DFT results

crystal & symmetry & theory & result \\
\hline
Cu3Ni(OH)6Cl2 & R-3m & r²SCAN+U & shear modulus 25.7 GPa; Young's modulus 69.2 GPa; Poisson ratio 0.35; density 3.75 g/cm³; hydrostatic bulk modulus 76.3 GPa; universal anisotropy index 1.6 \\
V-Rh-Pt compound V$_6$Rh$_5$Pt & Immm & r²SCAN & computed band gap with spin-orbit coupling 0.00 eV \\